Simulation summary

[optB88-vdW//rev-vdW-DF2] cyclo[C(C)CCHCHCH] adsorbed on Al/Sc-terminated Al3Sc(111) (remark: the same calculation in rev-vdW-DF2 missed its lab check): energy of formation from CH4(g) and H2(g) = 7.20 eV
[RPBE//rev-vdW-DF2] SiN on the mixed nickel/silicon-terminated NiSi (111) surface (remark: the same calculation in rev-vdW-DF2 missed its lab check): formation energy referenced to gas-phase NH3, SiH4 and H2 = 0.46 eV
[optB88-vdW//rev-vdW-DF2] CHCNCH adsorbed on Ir(111) (remark: the same calculation in rev-vdW-DF2 missed its lab check): formation energy referenced to gas-phase CH4, NH3 and H2 = 3.84 eV
[rev-vdW-DF2] cyclo-CCHCHCHCH_ads at the Ru(10-11) surface (remark: this method missed its lab check): energy of formation from CH4(g) and H2(g) = 3.95 eV
[rev-vdW-DF2] Rh(211) with adsorbed OBO (remark: this method missed its lab check): formation energy referenced to gas-phase H2O, BH3 and H2 = -3.11 eV
[optB88-vdW//rev-vdW-DF2] CH/CoSi2(111) (Si-terminated, Si precoverage 13.5 nm⁻²), 1.12 nm² surface supercell (remark: the same calculation in rev-vdW-DF2 missed its lab check on clean surfaces): energy of formation from CH4(g) and H2(g) = 0.86 eV, weakening of adsorption relative to the clean surface (positive if weaker) = -1.09 eV
[HISS] a-In-Zn-O (In:Zn = 1:2) containing an O_i defect, at a site where it rests at charge 0 as a peroxide ion, with O bonded to Zn at 1.99 Å, In at 2.13 Å, Zn at 2.45 Å, and O bonded to Zn at 2.08 Å, In at 2.30 Å, In at 2.31 Å, Fermi level at the conduction band minimum, against ½O2 (remark: a learned potential made the glass; not checked against measurements, and a related check on crystals missed; one site in one model): E_f (q = 0) = 0.69 eV
[RPBE//rev-vdW-DF2] Ni(tmeda)Cl adsorbed on Al/Ni-terminated NiAl(110), tmeda: tetramethylethylenediamine (remark: the same calculation in rev-vdW-DF2 missed its lab check; some starts fell apart, so it may be short-lived): formation energy w.r.t. Ni(s) + CH4(g) + NH3(g) + HCl(g) + H2(g) = 6.77 eV
[optB88-vdW//rev-vdW-DF2] incoming O atom adsorbed on Mo(110) with 1.7 C6H6 per nm² already on the surface, 1.75 nm² surface supercell (remark: the same calculation in rev-vdW-DF2 missed its lab check on clean surfaces): energy of formation from H2O(g) and H2(g) = -1.95 eV
[rev-vdW-DF2] Hf(HCl)(NH) adsorbed on Hf/N-terminated HfN(100) (remark: this method missed its lab check; the program warned about an electronic state; some starts fell apart, so it may be short-lived): formation energy referenced to solid Hf and gas-phase HCl, NH3 and H2 = -0.04 eV
[optB88-vdW//rev-vdW-DF2] adsorbed SiClI on the Mo–Si-terminated t-MoSi2(110) surface (t = tetragonal) (remark: the same calculation in rev-vdW-DF2 missed its lab check; some starts fell apart, so it may be short-lived): energy of formation from HCl(g), SiH4(g), HI(g) and H2(g) = -2.95 eV
[HSE06] fluorine interstitial in low-density a-InGaZnO4 with a density of 4.75 g cm⁻³, fluoride site in the -1 state, F bound to 3 Zn (1.96, 2.15, 2.27 Å), EF at the CB edge, vs. ½F2 (remark: a learned potential made the glass; not checked against measurements; one site in one model): E_f (q = -1) = -3.53 eV